1. TiBr3 (P-1): r2SCAN+U+rVV10 E<sub>form</sub> -1.43 eV atom⁻¹; vs experiment: TiBr3 (BiI3 type, R-3): formation enthalpy = -1.43 eV/atom
2. FrAtCl<sub>4</sub> (C2/c): r2SCAN+rVV10 E<sub>form</sub> -1.18 eV atom⁻¹
3. ZrRb<sub>2</sub>As<sub>2</sub> (Ibam): r2SCAN+rVV10 E<sub>form</sub> -0.85 eV atom⁻¹
4. Y<sub>4</sub>LaSe<sub>5</sub> (C2/m): r²SCAN E<sub>form</sub> -2.06 eV atom⁻¹
5. C<sub>12</sub>H<sub>22</sub>CaO<sub>14</sub> (C2): r2SCAN+rVV10 E<sub>form</sub> -0.79 eV atom⁻¹
6. KCo<sub>3</sub>FeP<sub>3</sub>O<sub>12</sub> (Pnnm): r2SCAN+U E<sub>form</sub> -2.14 eV atom⁻¹
7. PuKSe<sub>2</sub> (R-3m): r2SCAN+rVV10 E<sub>form</sub> -1.84 eV atom⁻¹
8. PtNiCaSi<sub>2</sub> (I-4m2): r²SCAN E<sub>form</sub> -0.82 eV atom⁻¹
9. Nd<sub>3</sub>N<sub>2</sub>SeBr (Pnma): r2SCAN+rVV10 E<sub>form</sub> -1.85 eV atom⁻¹
10. Mg2InBi2 (P4/mbm): r2SCAN+rVV10 E<sub>form</sub> -0.07 eV atom⁻¹
11. ZnAuCuRh (Pmmm): r²SCAN E<sub>form</sub> -0.21 eV atom⁻¹
12. C<sub>8</sub>H<sub>8</sub>N<sub>4</sub>S (P-1): r2SCAN+rVV10 E<sub>form</sub> 0.03 eV atom⁻¹